Calculated properties

Compound; Symmetry; System; Functional; Remark; Result
NbW3Se8; Imm2; -; optB88-vdW; doubtful; DOS near EF (about ±0.4 eV) 0.265 states/eV per atom
skutterudite LaRu4P12; -; under uniaxial strain of -1% in the [001] direction; rev-vdW-DF2; -; DOS near EF (about ±0.4 eV) 0.202 states/eV per atom
rutile vanadium dioxide; -; ↑↓↑↓ spin stacking of (110) planes; r2SCAN; -; "DOS near EF (about ±0.4 eV) 0.551 states/eV per atom; largest on-site spin moment 1.020 μ_B"
LiFe2ZnAs2; Pmma; ε_biax = +2% in the (001) plane; LDA; -; DOS near EF (about ±0.4 eV) 0.547 states/eV per atom
CoPt2Ni; Cmmm; -; LDA; not the ground state; "DOS near EF (about ±0.4 eV) 1.631 states/eV per atom; largest on-site spin moment 1.682 μ_B"
Pb8C7Ge; P3m1; -; r2SCAN; -; DOS near EF (about ±0.4 eV) 0.157 states/eV per atom
selenospinel CuRh2Se4; -; under an applied pressure of 20 GPa; PBEsol; -; DOS near EF (about ±0.4 eV) 0.394 states/eV per atom
WVSi4; I41/amd; -; PBE; -; DOS near EF (about ±0.4 eV) 0.321 states/eV per atom
HfZr7N8; C2/m; ε_biax = -0.75% in the (001) plane; PBEsol; -; "DOS near EF (about ±0.4 eV) 0.313 states/eV per atom; E_strain 1.874 meV/atom; average in-plane stress (tensile positive) -3.483 GPa"
CeGdCuO4; Cmcm; -; PBEsol; -; "DOS near EF (about ±0.4 eV) 0.534 states/eV per atom; spin polarization ratio near the Fermi energy 58.66 %; largest on-site spin moment 6.786 μ_B"
Nb5C6; P63/mcm; -; optB88-vdW; -; DOS near EF (about ±0.4 eV) 0.347 states/eV per atom
Ti3Rh5; Pbam; shear strain of +1.12% between the [100] and [001] directions; PBE; -; "DOS near EF (about ±0.4 eV) 0.541 states/eV per atom; E_strain 0.561 meV/atom; σ_shear 1.091 GPa"
TaCrN2; P-6; -; r2SCAN+rVV10; -; "DOS near EF (about ±0.4 eV) 0.308 states/eV per atom; spin polarization ratio near the Fermi energy 50.30 %; largest on-site spin moment 1.945 μ_B"
Au3Cu5In8; P-3m1; -; r2SCAN; -; DOS near EF (about ±0.4 eV) 0.390 states/eV per atom
TaReSe4; P-3m1; at 6 GPa; SCAN; -; DOS near EF (about ±0.4 eV) 0.679 states/eV per atom
Fe7Co4Ni3; P4/mmm; at 16 GPa; PBE; -; "DOS near EF (about ±0.4 eV) 1.052 states/eV per atom; spin polarization ratio near the Fermi energy -65.09 %; largest on-site spin moment 2.613 μ_B"
Ti2SSe2Te; P-3m1; -; PBE+D3(BJ); -; DOS near EF (about ±0.4 eV) 0.605 states/eV per atom
W5N6; P63/mcm; cell parameters taken from Nb5N6; PBE; -; DOS near EF (about ±0.4 eV) 0.467 states/eV per atom
Ge5Sn; P2/m; -; r2SCAN; -; DOS near EF (about ±0.4 eV) 0.045 states/eV per atom
Fe3Co4Pd5; Pmmm; cell parameters taken from Fe3Co4Ni5; optB86b-vdW; -; "DOS near EF (about ±0.4 eV) 0.869 states/eV per atom; spin polarization ratio near the Fermi energy -36.89 %; largest on-site spin moment 2.797 μ_B"
Pb3Hf2NbO9; P4/mmm; -; LAK; doubtful; DOS near EF (about ±0.4 eV) 0.207 states/eV per atom
CdCu5O6; Cm; -; LDA; -; DOS near EF (about ±0.4 eV) 0.888 states/eV per atom
Cr4OTe3Cl4; Pmm2; -; rev-vdW-DF2; -; "DOS near EF (about ±0.4 eV) 0.435 states/eV per atom; spin polarization ratio near the Fermi energy 77.73 %; largest on-site spin moment 3.340 μ_B"
In6NP3Sb2; P3m1; under uniaxial strain of -0.8% in the [1-100] direction; rSCAN; doubtful: the k-mesh, or the interpolation on it, may be too coarse; DOS near EF (about ±0.4 eV) 0.073 states/eV per atom